Computed values

- InBiGaAlSb4 in I-4, (100) facet, 15.9 Å thick: r²SCAN (remark: doubtful: the cell's symmetry or starting geometry may have kept it from a lower structure) ionization energy 4.6 eV
- GeSi15 in P3m1, point defect Si(i)^×, supercell of 48 atoms: revPBE (remark: doubtful) net spin magnetization integrated over the cell 0.220 Bohr magnetons, largest atomic spin magnetic moment 0.030 Bohr magnetons
- ScInN2 in P4/mmm, (110) surface, 4.6 Å film: LDA (remark: doubtful: the gap is so narrow that the bands may be crossed or inverted) computed minimum direct band gap 0.569 eV
- Cd6TeS3Se2 in Cm, point defect Vac(Se)^× (site 1 of 2), pure-element reservoirs, 36-atom supercell: GGA-PBE formation energy 2.3 eV
- Li4AgAuF10 in Amm2: PBE+D3(BJ) (remark: doubtful: it relaxed to a cell whose proportions differ from the given one's by over 8%) E_f -2.1 eV atom⁻¹
- Sc2InAl2N5 in R3m, point defect Sc(Al)^× (site 2 of 2), supercell of 40 atoms: GGA-PBE computed width of the largest electronic gap close to EF 1.206 eV, computed E_LUMO − E_HOMO 1.206 eV
- ScInTa2O8 in P2: GGA-PBE electron effective mass m* 1.35 m_0
- As2Se3 in R-3m, free-standing 2D crystal, 1-layer slab: PBE+D3 ionization energy 5.3 eV
- MoSi3C4 in P3m1, (11-20) facet, 6.2 Å thick: GGA-PBE ionization energy 4.9 eV
- InGaAlPAs2 in Cc: PET-MAD-S 1.6 (machine-learned potential) bulk elastic modulus 66 GPa
- In2SeS in Cm, free-standing 2D crystal, 2L: PBE+D3 (remark: doubtful) EA 4.4 eV
- Ga6P3Sb2As in C2, (100) surface, 12.3 Å film: PBE+D3(BJ) computed minimum direct band gap 0.930 eV